Computed values

a free-standing (001) film of 6 cation layers cut from tetragonal (P42/nmc) HfO2 (indexed on a 3.6 × 3.6 × 5.2 Å cell, with 1 HCl taken up on each face per 25 Å² cell) was studied in r2SCAN+rVV10 (remark: not checked against measurements), where its E_rel of the parent crystal (reference: bulk monoclinic P21/c) equals 127.8 meV per cation. Within one-shot HSE06 on r2SCAN+rVV10 orbitals and geometries, a free-standing (001) film of 6 cation layers cut from polar orthorhombic (Pca21) ZrO2 (polar axis c, 1×2 cell, with 1 × (OH⁻ added on the positive face and H⁺ added on the negative face) per 53 Å² cell) (remark: not checked against measurements) is found to have an E_rel of the parent crystal (reference: bulk monoclinic P21/c) of 62.4 meV per cation.